Simulation summary

Within DFT (r2SCAN), the Sn_Sb defect (site 4 of 4) in Ga4HgSb4Se [Cm] (1 out of 12) is found to have a lattice constant a of 7.515 angstrom, a lattice parameter b of 4.343 angstrom, a lattice constant c of 17.92 angstrom, an average distance from the dopant site to its 4 nearest neighbors of 2.638 angstrom and a ΔV_atom/V_atom of 0.076 %.
Within r²SCAN+SOC, the Zr_Ta defect (site 2 of 4) in C5Ta4V5W [P3m1] (25% Zr substitution) is found to have a D(E) averaged from about 0.4 eV below to about 0.4 eV above E_F of 0.486 states/eV per atom.
Cr3NbTa3 [P-6m2] was studied in DFT (r2SCAN), where its volume equals 15 Å³/atom.
Within hybrid DFT (HSE06), the (010) surface of Sr2InReO6 [P21/c] (8.6 Å film) is found to have a mean NN distance of 2.039 angstrom, a separation of the film's two opposite outermost atomic planes of 7.957 angstrom and a minimum atomic pair distance r_min of 1.776 angstrom.
Al8CaSr3 [R3m] was studied in vdW-DF-cx, where its D(E) averaged from about 0.4 eV below to about 0.4 eV above E_F equals 0.548 states/eV per atom.
The (001) surface of FeGeO3 clinopyroxene [C2/c] (10.0 Å film) was studied in HSE12, where its max. atomic spin moment m_s equals 3.600 μB.
Co2PdSc3 [P4/mmm] was studied in DFT (PBEsol), where its lowest optical phonon frequency at Γ (imaginary shown as negative) equals 89.59 cm⁻¹.
Within DFT (r2SCAN), the (101) surface of BaSc2As2 [I4/mmm] (8.3 Å film) is found to have a mean NN distance of 2.822 angstrom, a separation of the film's two opposite outermost atomic planes of 6.964 angstrom and a minimum atomic pair distance r_min of 2.609 angstrom.
Within optB88-vdW, the neutral In_Sb defect in double perovskite InO6SbSr2 (supercell of 40 atoms) (remark: doubtful: the moment doesn't fit the electron count, so bands are partly filled on this k-mesh) is found to have a net magnetic moment of the simulation cell (spin only) of 1.812 μB and a max. atomic spin moment m_s of 0.167 μB.
Within DFT (PBEsol), the (110) surface plane of Hf5InRu4 [P4/mmm] (6.7-Å-thick slab) is found to have a surface energy γ of 2.2 J m⁻².
The (110) surface plane of AgMgP [F-43m] (8.6-Å-thick slab) was studied in DFT (r2SCAN), where its surface energy γ equals 0.8 J m⁻².
Within DFT (PBEsol), Al substituting for Si in SrSi2 [P4332] (1 in 16) is found to have a calculated gap between the highest occupied and lowest unoccupied levels of 0.000 eV.